First-principles data

Task: estimate the PET-OMat-S (machine-learned potential) result for LaAu2Si2 [P4/nmm].
Answer: lowest optical phonon frequency at Γ (imaginary shown as negative) 50.93 cm^-1